{"compound": "coherently strained W film on bare cubic TaN(100)", "method": "PBEsol", "remark": "the same calculation in r2SCAN+rVV10 missed its lab check on wetting; depends on the slab's thickness, as the crystal is unstable; includes a change of the substrate itself; a soft, vacancy-free slab, unlike the real crystal; the slab's layers can slide, which moves energies by 0.2 eV", "energy cost per atom of growing monolayer 2 from strain-free bulk metal [eV]": -0.35}
{"compound": "pseudomorphic cobalt on nickel (100)", "method": "PBEsol", "remark": "the same calculation in r2SCAN+rVV10 missed its lab check on wetting; the program warned about an electronic state", "energy cost per atom of growing monolayer 2 from strain-free bulk metal [eV]": -0.01, "energy cost per atom of growing monolayer 3 from strain-free bulk metal [eV]": 0.01}
{"compound": "pseudomorphic molybdenum on zinc (0001)", "method": "rev-vdW-DF2", "remark": "the same calculation in r2SCAN+rVV10 missed its lab check on wetting; a layer relaxed to another structure in this method", "energy cost per atom of growing monolayer 2 from strain-free bulk metal [eV]": 0.48, "energy cost per atom of growing monolayer 3 from strain-free bulk metal [eV]": 0.55}
{"compound": "pseudomorphic osmium on nickel (111)", "method": "RPBE", "remark": "the same calculation in r2SCAN+rVV10 missed its lab check on wetting", "energy cost per atom of growing monolayer 2 from strain-free bulk metal [eV]": 0.87, "energy cost per atom of growing monolayer 3 from strain-free bulk metal [eV]": 0.94, "energy per film atom to move the first monolayer from on top of the substrate to just below its top layer [eV]": 0.00}
{"compound": "pseudomorphic Mo on bare cubic TaN(100)", "method": "r²SCAN+rVV10", "remark": "this method missed its lab check on wetting; depends on the slab's thickness, as the crystal is unstable; includes a change of the substrate itself; a soft, vacancy-free slab, unlike the real crystal; the slab's layers can slide, which moves energies by 0.2 eV", "energy cost per atom of growing monolayer 2 from strain-free bulk metal [eV]": -0.56}
{"compound": "pseudomorphic iridium on gold (110)", "method": "RPBE", "remark": "the same calculation in r2SCAN+rVV10 missed its lab check on wetting; two layers have merged into one denser, buckled layer; includes a change of the substrate itself; a form with a torn or sheared substrate is lower", "energy cost per atom of growing monolayer 2 from strain-free bulk metal [eV]": 0.12}
{"compound": "pseudomorphic iridium on palladium (111)", "method": "r²SCAN+rVV10", "remark": "this method missed its lab check on wetting; the program warned about an electronic state; the slab's magnetism may be an artefact", "energy cost per atom of growing monolayer 2 from strain-free bulk metal [eV]": -0.03, "energy cost per atom of growing monolayer 3 from strain-free bulk metal [eV]": -0.05}
{"compound": "pseudomorphic rhodium on platinum (100)", "method": "RPBE", "remark": "the same calculation in r2SCAN+rVV10 missed its lab check on wetting; the program warned about an electronic state", "energy cost per atom of growing monolayer 2 from strain-free bulk metal [eV]": -0.04, "energy cost per atom of growing monolayer 3 from strain-free bulk metal [eV]": 0.03}
{"compound": "pseudomorphic Ir on Cu(111)", "method": "PBEsol", "remark": "the same calculation in r2SCAN+rVV10 missed its lab check on wetting; a stack has a lower form in a 2×2 cell", "energy cost per atom of growing monolayer 2 from strain-free bulk metal [eV]": 0.68, "energy cost per atom of growing monolayer 3 from strain-free bulk metal [eV]": 0.44}
{"compound": "pseudomorphic Mo on Fe(100)", "method": "rev-vdW-DF2", "remark": "the same calculation in r2SCAN+rVV10 missed its lab check on wetting; a layer relaxed to another structure in this method", "energy cost per atom of growing monolayer 2 from strain-free bulk metal [eV]": 0.37, "energy cost per atom of growing monolayer 3 from strain-free bulk metal [eV]": 0.40}
{"compound": "pseudomorphic iron on ruthenium (0001)", "method": "PBEsol", "remark": "the same calculation in r2SCAN+rVV10 missed its lab check on wetting; a layer relaxed to another structure in this method", "energy cost per atom of growing monolayer 2 from strain-free bulk metal [eV]": 0.08, "energy cost per atom of growing monolayer 3 from strain-free bulk metal [eV]": 0.27}
{"compound": "pseudomorphic nickel on gold (110)", "method": "r²SCAN+rVV10", "remark": "this method missed its lab check on wetting; two layers have merged into one denser, buckled layer; includes a change of the substrate itself; a form with a torn or sheared substrate is lower", "energy cost per atom of growing monolayer 2 from strain-free bulk metal [eV]": 0.85}
{"compound": "pseudomorphic niobium on silver (100)", "method": "RPBE", "remark": "the same calculation in r2SCAN+rVV10 missed its lab check on wetting; a layer relaxed to another structure in this method", "energy cost per atom of growing monolayer 2 from strain-free bulk metal [eV]": -0.32, "energy cost per atom of growing monolayer 3 from strain-free bulk metal [eV]": 0.32}
{"compound": "pseudomorphic iron on vanadium (100)", "method": "r²SCAN+rVV10", "remark": "this method missed its lab check on wetting; the program warned about an electronic state; the slab's magnetism may be an artefact", "energy cost per atom of growing monolayer 2 from strain-free bulk metal [eV]": -0.08, "energy cost per atom of growing monolayer 3 from strain-free bulk metal [eV]": -0.06, "energy per film atom to move the first monolayer from on top of the substrate to just below its top layer [eV]": -0.09}
{"compound": "pseudomorphic palladium on vanadium (110)", "method": "r²SCAN+rVV10", "remark": "this method missed its lab check on wetting; the slab's magnetism may be an artefact; this method wrongly makes the bulk metal magnetic", "energy cost per atom of growing monolayer 2 from strain-free bulk metal [eV]": 0.18, "energy cost per atom of growing monolayer 3 from strain-free bulk metal [eV]": 0.16}
{"compound": "pseudomorphic Fe on Ag(110)", "method": "RPBE", "remark": "the same calculation in r2SCAN+rVV10 missed its lab check on wetting; two layers have merged into one denser, buckled layer", "energy cost per atom of growing monolayer 2 from strain-free bulk metal [eV]": 0.49, "energy cost per atom of growing monolayer 3 from strain-free bulk metal [eV]": -0.19}